DFT results

| Crystal | Space group | Functional | CBM effective mass [m₀] |
|---|---|---|---|
| CdZnBr4 | C2/m, no. 12 | GLLB-SC | 0.31 |